Computed values

Q: What does DFT-r2SCAN give for V3FeIr6 (P21/m)?
A: The site moments (Fe) is 2.96 μB.

Q: What does DFT-r2SCAN give for Ni<sub>3</sub>Cr<sub>4</sub>Sc<sub>2</sub>C<sub>3</sub> (C2/c)?
A: The site moments (Sc) is -0.06 μB.

Q: What does DFT-r2SCAN give for RuFe<sub>3</sub>Ta<sub>4</sub> (P4/mmm)?
A: The site moments (Ta) is -0.21 μB and the site moments (Ru) is 0.10 μB.

Task: estimate the DFT-r2SCAN result for Ti2Mn2Fe2GaAl (P-4m2).
Answer: site moments (Mn) 3.29 μB, site moments (Fe) 2.38 μB, site moments (Ga) -0.06 μB and site moments (Al) -0.08 μB